DFT results

We ran DFT-HSE06 on Cs2CaCd2Te4 (C2/m) (remark: doubtful: it includes the strain energy of another functional's geometry) and found that its ΔEf is -1.1 eV/atom.

When RaCd2P2 (P-3m1) is calculated with SCAN, the ΔEf is -0.6 eV/atom.

We ran optB88-vdW on LiAuF4 (lithium tetrafluoroaurate) (I4/mcm) (remark: doubtful: it includes the strain energy of another functional's geometry) and found that its ΔEf is -1.8 eV/atom.

When MnGa2Sn6 (P-62m) is calculated with AM05 (remark: not the ground state), the ΔEf is 0.0 eV/atom.

When ZrAgZn (P-6m2) is calculated with PET-OMAD-S (machine-learned potential), the ΔEf is -0.2 eV/atom.

When BeHgZn2S4 (I-42m) is calculated with WC, the ΔEf is -0.7 eV/atom.

When La10CuAu (I4/mmm) is calculated with AM05, the ΔEf is -0.1 eV/atom.

When SrNi2In2 (I4/mmm) is calculated with PET-OMat-S (machine-learned potential), the ΔEf is -0.2 eV/atom.